DFT results

r2SCAN predicts that YHf2N2 in R-3m has a ΔEf of -1.58 eV atom⁻¹.

r2SCAN gives TlInS2 (thallium indium disulfide) in I4cm a ΔEf of -0.68 eV atom⁻¹.

r2SCAN predicts that TiCu3 in P4/nmm has a ΔEf of -0.03 eV atom⁻¹.

r²SCAN+rVV10 predicts that NiSiSe in Pca21 has a ΔEf of -0.35 eV atom⁻¹.

r2SCAN predicts that TiMoRe2 in R3m has a ΔEf of -0.31 eV atom⁻¹.

r²SCAN+rVV10 gives MgIn4P4Te in Imm2 a ΔEf of -0.45 eV atom⁻¹.

r²SCAN+rVV10 gives GeTe3 in P4/mmm a ΔEf of 0.07 eV atom⁻¹.

r2SCAN predicts that CaZnO2 in R-3m has a ΔEf of -2.33 eV atom⁻¹.

r2SCAN gives InGa3O4(OH)4 in Pm a ΔEf of -1.66 eV atom⁻¹.

optB86b-vdW predicts that MgAl5 in Cmcm has a ΔEf of 0.02 eV atom⁻¹.

PBEsol predicts that Ta2MoCN2 in P3m1 has a ΔEf of -0.91 eV atom⁻¹.

r²SCAN+U predicts that V2W2O11 in P-1 has a ΔEf of -2.23 eV atom⁻¹.

r²SCANh gives LaHSe in P-6m2 a ΔEf of -1.80 eV atom⁻¹.

r2SCAN gives V3O7 (trivanadium heptoxide) in I4/mmm a ΔEf of -2.53 eV atom⁻¹. As measured, V3O7 (C2/c) has a formation enthalpy of -2327.9 kJ/mol (298 K).

r2SCAN predicts that Ba2Ta8Nb7O32 in R3 has a ΔEf of -3.00 eV atom⁻¹.

r²SCAN+U gives Li6Mg3CrGe2O12 in P1 a ΔEf of -2.41 eV atom⁻¹.

r²SCAN+rVV10 gives MgHg4Se5 in I-4m2 a ΔEf of -0.47 eV atom⁻¹.

r2SCAN gives KLiSi2 in I41/acd a ΔEf of -0.13 eV atom⁻¹.

r²SCAN+rVV10 gives Ga3Mo2Se7 in P-6 a ΔEf of -0.70 eV atom⁻¹.

r2SCAN predicts that Sc2ReTc3 in P63/mmc has a ΔEf of -0.33 eV atom⁻¹.

r2SCAN predicts that Sc4RuIr3 in Im-3m has a ΔEf of -1.02 eV atom⁻¹.

r2SCAN gives Nd3ON2 in P-3m1 a ΔEf of -2.14 eV atom⁻¹.

r²SCAN+rVV10 predicts that CsFe3Te3 in P-3 has a ΔEf of -0.37 eV atom⁻¹.

r²SCAN+D4 predicts that Li2Se2 (lithium diselenide) in R-3m has a ΔEf of -0.92 eV atom⁻¹.

PBEsol gives Ti4Ag9C3 in R-3m a ΔEf of -0.35 eV atom⁻¹.

r²SCAN+rVV10 predicts that AgHgAsF6 in P312 has a ΔEf of -1.83 eV atom⁻¹.

r2SCAN predicts that NdB2C in R-3m has a ΔEf of -0.51 eV atom⁻¹.

r²SCAN+U gives Zn2W3O8 in R-3m a ΔEf of -1.85 eV atom⁻¹.

r2SCAN predicts that YTc2 in P213 (no spin) has a ΔEf of -0.14 eV atom⁻¹.

r2SCAN predicts that InGa4N5 in I-4m2 has a ΔEf of -0.49 eV atom⁻¹.

r²SCAN+rVV10 gives In2GaAlSiTe4 in P1 a ΔEf of -0.36 eV atom⁻¹.

r²SCAN+rVV10 predicts that NaHCl2 in R-3m has a ΔEf of -1.35 eV atom⁻¹.